Computed values

GLLB-SC gives Si2CGe (space group I-42d, no. 122) a calculated minimum vertical band gap of 1.040 eV.